{"formula": "alpha-phase Al2O3 with a clean exposed (1-102) plane", "case": "ordered monolayer of the sulfonic acid C12H26O3S (R-SO3H → RSO3* + H*, R = dodecyl, H* on a surface anion), areal density 4.11 nm⁻², 1-molecule supercell", "xc": "rev-vdW-DF2", "remark": "this kind of calculation missed its lab check; such tilts were far too large", "cant angle of the chains from the surface normal [degrees]": 42}
{"formula": "clean Pt(111)", "case": "ordered monolayer of the alcohol C10H5F17O (R-OH → RO* + ½ H2, R = 1H,1H,2H,2H-perfluorodecyl), areal density 2.5 nm⁻², 1-molecule supercell", "xc": "rev-vdW-DF2", "remark": "this kind of calculation missed its lab check; such tilts were far too large", "cant angle of the chains from the surface normal [degrees]": 52}
{"formula": "adsorbate-free RuAl(110)", "case": "ordered monolayer of the sulfonic acid C12H26O3S (R-SO3H → RSO3* + ½ H2, R = dodecyl), areal density 3.99 nm⁻², 1-molecule supercell", "xc": "rev-vdW-DF2", "remark": "this kind of calculation missed its lab check; r2SCAN+rVV10's magnetism here may be an artefact; such tilts were far too large", "cant angle of the chains from the surface normal [degrees]": 44}
{"formula": "clean Rh(111)", "case": "ordered monolayer of the alcohol C12H26O (R-OH → RO* + ½ H2, R = dodecyl), areal density 4.02 nm⁻², 1-molecule supercell", "xc": "rev-vdW-DF2", "remark": "this kind of calculation missed its lab check; such tilts were far too large", "cant angle of the chains from the surface normal [degrees]": 47}
{"formula": "pristine (110) surface of rutile GeO2", "case": "ordered monolayer of the sulfonic acid C8H18O3S (R-SO3H → RSO3* + H*, R = octyl, H* on a surface anion), areal density 2.8 nm⁻², 1-molecule supercell", "xc": "rev-vdW-DF2", "remark": "this kind of calculation missed its lab check; sensitive to the slab's thickness; such tilts were far too large", "cant angle of the chains from the surface normal [degrees]": 58}
{"formula": "adsorbate-free GaN(10-10)", "case": "ordered monolayer of the phosphonic acid C7H9O3P (R-PO(OH)2 → RPO3H* + H*, R = benzyl, H* on a surface anion), areal density 3.04 nm⁻², 1-molecule supercell", "xc": "rev-vdW-DF2", "remark": "this kind of calculation missed its lab check; such tilts were far too large; protons moved, so the layer isn't quite the equation's product", "cant angle of the chains from the surface normal [degrees]": 65}
{"formula": "bare Ir(111)", "case": "ordered monolayer of the carboxylic acid C7H5F9O2 (R-COOH → RCOO* + ½ H2, R = 1H,1H,2H,2H-perfluorohexyl), 2.24 molecules per nm², 1 per cell", "xc": "rev-vdW-DF2", "remark": "this kind of calculation missed its lab check; such tilts were far too large", "cant angle of the chains from the surface normal [degrees]": 65}
{"formula": "bare Au(111)", "case": "ordered monolayer of the carboxylic acid C11H5F17O2 (R-COOH → RCOO* + ½ H2, R = 1H,1H,2H,2H-perfluorodecyl), 2.75 molecules per nm², 1 per cell", "xc": "rev-vdW-DF2", "remark": "this kind of calculation missed its lab check; such tilts were far too large; without the herringbone reconstruction", "cant angle of the chains from the surface normal [degrees]": 51}